First-principles data

compound & system & theory & remark & result \\
\hline
In$_{2}$O$_{3}$ (amorphous) & In atom (bonded to 5 O; 3.79 Å from the defect) at interstitial H (charge -1; as H on metal; nearest metals In at 1.9 Å, In at 1.9 Å, In at 2.6 Å, In at 2.6 Å and In at 3.8 Å) & DFT (r2SCAN) & such values missed their lab check, which had only other elements; a learned potential made the glass; usually not the lowest form at this charge & indium-115 quadrupolar coupling C_Q -356 MHz; electric-field-gradient (EFG) asymmetry η 0.57 \\
low-density amorphous InGaZnO$_{4}$ (4.75 g/cm³) & In atom (bonded to 5 O; 3.89 Å from the defect) at interstitial H (charge -1; as H on metal; nearest metals Ga at 1.6 Å, Zn at 2.1 Å, Ga at 3.2 Å, Zn at 3.4 Å and In at 3.7 Å) & DFT (r2SCAN) & such values missed their lab check, which had only other elements; a learned potential made the glass; usually not the lowest form at this charge & indium-115 quadrupolar coupling C_Q 289 MHz; electric-field-gradient (EFG) asymmetry η 0.63 \\
amorphous In-Ga-Zn oxide (In:Ga:Zn = 2:1:2) & In atom (bonded to 5 O; 2.50 Å from the defect) at interstitial H (charge +1; as a hydroxyl; nearest metals In at 2.5 Å, Ga at 2.7 Å, In at 2.7 Å, In at 2.9 Å and Ga at 2.9 Å) & LAK on r2SCAN geometries & such values missed their lab check, which had only other elements; a learned potential made the glass & indium-115 quadrupolar coupling C_Q -301 MHz \\
amorphous indium gallium zinc oxide with an atomic ratio of In:Ga:Zn = 10:1:1 & In atom (bonded to 4 O at 2.05 to 2.15 Å), defect-free, quenched sample 3 & DFT (r2SCAN) & such values missed their lab check, which had only other elements; a learned potential made the glass & indium-115 quadrupolar coupling C_Q 192 MHz; electric-field-gradient (EFG) asymmetry η 0.14 \\
amorphous In-Zn oxide (In:Zn = 1:1) & In atom (bonded to 5 O; 3.91 Å from the defect) at an O vacancy (charge 0; the missing O was bonded to 4 In; nearest metals In at 1.9 Å, In at 2.1 Å, In at 2.2 Å, In at 2.4 Å and Zn at 3.5 Å) & LAK on r2SCAN geometries & such values missed their lab check, which had only other elements; a learned potential made the glass; it may ionize in a larger cell & indium-115 quadrupolar coupling C_Q 201 MHz \\
amorphous In-Ga-Zn oxide (In:Ga:Zn = 2:2:1) & In atom (bonded to 5 O at 2.05 to 2.37 Å), defect-free, quenched sample 2 & HSE06 on r2SCAN geometries & such values missed their lab check, which had only other elements; a learned potential made the glass & indium-115 quadrupolar coupling C_Q 298 MHz \\
amorphous indium gallium zinc oxide with an atomic ratio of In:Ga:Zn = 4:1:1 & In atom (with a share of the trapped electrons; neighbours O at 2.13, 2.18, 2.25 and 2.30 Å; nearest metal In at 2.84 Å; 4.41 Å from the defect) at interstitial H (charge -1; as a hydroxyl; nearest metals In at 2.4 Å, In at 2.5 Å, In at 2.8 Å, In at 2.9 Å and In at 2.9 Å) & LAK on r2SCAN geometries & such values missed their lab check, which had only other elements; a learned potential made the glass; it may ionize in a larger cell; metals trap two of the electrons, and in HSE06 such forms are almost never as stable as charge +1; includes a lasting rearrangement of the glass & indium-115 quadrupolar coupling C_Q 276 MHz; electric-field-gradient (EFG) asymmetry η 0.64 \\
amorphous indium zinc oxide with an atomic In:Zn ratio of 5:1 & In atom (bonded to 6 O; 2.73 Å from the defect) at interstitial H (charge +1; as a hydroxyl; nearest metals Zn at 2.6 Å, In at 2.7 Å, Zn at 2.8 Å, In at 2.9 Å and In at 3.2 Å) & HSE06 on r2SCAN geometries & such values missed their lab check, which had only other elements; a learned potential made the glass & indium-115 quadrupolar coupling C_Q 186 MHz \\
amorphous indium gallium zinc oxide with an atomic ratio of In:Ga:Zn = 1:1:4 & In atom (bonded to 5 O and 1 H; to 5 O without the defect; 2.21 Å from the defect) at interstitial H (charge -1; as H on metal; nearest metals Ga at 1.6 Å, In at 2.2 Å, Zn at 2.5 Å, In at 3.4 Å and Ga at 3.5 Å) & LAK on r2SCAN geometries & such values missed their lab check, which had only other elements; a learned potential made the glass; usually not the lowest form at this charge; includes a lasting rearrangement of the glass & indium-115 quadrupolar coupling C_Q -204 MHz \\
amorphous indium gallium zinc oxide with an atomic ratio of In:Ga:Zn = 2:1:1 & In atom (neighbours O at 2.05, 2.13, 2.19, 2.24 and 2.36 Å; H at 1.91 Å; nearest metal Ga at 3.06 Å; 1.91 Å from the defect) at an O vacancy holding two H (charge 0; as two H on metals; the missing O was bonded to 3 In and 1 Zn; nearest metals In at 2.0 Å, In at 2.2 Å, In at 2.3 Å, Zn at 3.1 Å and Ga at 3.6 Å) & DFT (r2SCAN) & such values missed their lab check, which had only other elements; a learned potential made the glass & indium-115 quadrupolar coupling C_Q 237 MHz; electric-field-gradient (EFG) asymmetry η 0.81 \\
amorphous indium gallium zinc oxide with an atomic ratio of In:Ga:Zn = 5:1:3 & In atom (bonded to 6 O; 3.19 Å from the defect) at an O vacancy holding one H (charge +1; as H on metal; the missing O was bonded to 2 In and 1 Zn; nearest metals In at 2.1 Å, In at 2.1 Å, Zn at 2.2 Å, In at 3.2 Å and Zn at 3.2 Å) & LAK on r2SCAN geometries & such values missed their lab check, which had only other elements; a learned potential made the glass; the sign means little, as η is near 1 & indium-115 quadrupolar coupling C_Q -77 MHz \\
amorphous In-Ga-Zn oxide (In:Ga:Zn = 3:1:1) & In atom (bonded to 5 O; to 6 O without the defect; 2.65 Å from the defect) at an O vacancy (charge +2; the missing O was bonded to 4 In; nearest metals In at 2.4 Å, Ga at 2.4 Å, In at 2.6 Å, In at 2.7 Å and In at 2.7 Å) & DFT (r2SCAN) & such values missed their lab check, which had only other elements; a learned potential made the glass; the structure isn't a minimum in HSE06 & indium-115 quadrupolar coupling C_Q 204 MHz; electric-field-gradient (EFG) asymmetry η 0.46 \\
amorphous indium gallium zinc oxide with an atomic ratio of In:Ga:Zn = 4:2:3 & In atom (bonded to 6 O at 2.05 to 2.33 Å), defect-free, quenched sample 2 & DFT (r2SCAN) & such values missed their lab check, which had only other elements; a learned potential made the glass & indium-115 quadrupolar coupling C_Q -231 MHz; electric-field-gradient (EFG) asymmetry η 0.37 \\
amorphous indium gallium zinc oxide with an atomic ratio of In:Ga:Zn = 5:1:6 & In atom (neighbours O at 2.12, 2.18, 2.24, 2.26 and 2.30 Å; H at 1.85 Å; nearest metal In at 3.09 Å; 1.85 Å from the defect) at an O vacancy holding one H (charge +1; as H on metal; the missing O was bonded to 3 In; nearest metals In at 2.1 Å, In at 2.3 Å, In at 2.6 Å, In at 2.9 Å and In at 3.3 Å) & DFT (r2SCAN) & such values missed their lab check, which had only other elements; a learned potential made the glass & indium-115 quadrupolar coupling C_Q 199 MHz; electric-field-gradient (EFG) asymmetry η 0.22 \\
amorphous In-Ga oxide (In:Ga = 1:1) & In atom (bonded to 5 O at 2.08 to 2.19 Å), defect-free, quenched sample 1 & LAK on r2SCAN geometries & such values missed their lab check, which had only other elements; a learned potential made the glass & indium-115 quadrupolar coupling C_Q 232 MHz \\
amorphous In-Ga-Zn oxide (In:Ga:Zn = 3:1:2) & In atom (neighbours O at 2.05, 2.13, 2.19 and 2.26 Å; H at 1.82 Å; nearest metal In at 3.03 Å; 1.82 Å from the defect) at an O vacancy holding one H (charge +1; as H on metal; the missing O was bonded to 3 In and 1 Ga; nearest metals In at 2.0 Å, In at 2.2 Å, In at 2.3 Å, Ga at 2.8 Å and Zn at 3.2 Å) & LAK on r2SCAN geometries & such values missed their lab check, which had only other elements; a learned potential made the glass & indium-115 quadrupolar coupling C_Q -212 MHz; electric-field-gradient (EFG) asymmetry η 0.21 \\
amorphous indium gallium zinc oxide with an atomic ratio of In:Ga:Zn = 1:1:2 & In atom (bonded to 4 O; 3.56 Å from the defect) at interstitial H (charge +1; as a hydroxyl; nearest metals Zn at 2.3 Å, In at 2.5 Å, Zn at 2.6 Å, In at 2.7 Å and Zn at 3.2 Å) & DFT (r2SCAN) & such values missed their lab check, which had only other elements; a learned potential made the glass & indium-115 quadrupolar coupling C_Q -350 MHz; electric-field-gradient (EFG) asymmetry η 0.39 \\
amorphous indium zinc oxide with an atomic In:Zn ratio of 1:3 & In atom (bonded to 5 O at 2.10 to 2.26 Å), defect-free, quenched sample 1 & HSE06 on r2SCAN geometries & such values missed their lab check, which had only other elements; a learned potential made the glass & indium-115 quadrupolar coupling C_Q 257 MHz \\
amorphous indium gallium zinc oxide with an atomic ratio of In:Ga:Zn = 1:4:1 & In atom (bonded to 6 O; 2.79 Å from the defect) at interstitial H (charge -1; as a hydroxyl; nearest metals Ga at 2.4 Å, Zn at 2.6 Å, In at 2.8 Å, In at 2.9 Å and Ga at 3.2 Å) & HSE06 on r2SCAN geometries & such values missed their lab check, which had only other elements; a learned potential made the glass; metals trap two of the electrons, and in HSE06 such forms are almost never as stable as charge +1; the sign means little, as η is near 1 & indium-115 quadrupolar coupling C_Q 135 MHz \\
amorphous In-Ga-Zn oxide (In:Ga:Zn = 1:2:1) & In atom (bonded to 5 O; 3.73 Å from the defect) at an O vacancy holding two H (charge 0; as two H on metals; the missing O was bonded to 1 Ga and 3 Zn; nearest metals Zn at 1.7 Å, Zn at 1.9 Å, Zn at 1.9 Å, Ga at 2.4 Å and In at 3.5 Å) & DFT (r2SCAN) & such values missed their lab check, which had only other elements; a learned potential made the glass; includes a lasting rearrangement of the glass & indium-115 quadrupolar coupling C_Q 116 MHz; electric-field-gradient (EFG) asymmetry η 0.87 \\